Q: What does HISS+SOC give for a 2D slab of monoclinic TeAsI (space group No. 11) (4 layers)?
A: The EA is 4.4 eV.

Task: estimate the DFT (PBEsol) result for monoclinic Sn₂Zn₂PSb₃ (space group No. 5).
Answer: heat of formation 0.0 eV per atom

Task: estimate the DFT (LDA) result for Pt substituting for B in Mg3BN3 (space group P4/mmm) (1 in 8) (remark: doubtful: the moment doesn't fit the electron count, so bands are partly filled on this k-mesh).
Answer: net spin magnetisation per cell 2.506 μB and largest atomic spin magnetic moment 0.565 μB

Task: estimate the DFT (r2SCAN) result for the (10-10) surface of BaCuO2 (space group P3121) (6.5 Å film).
Answer: EA 2.1 eV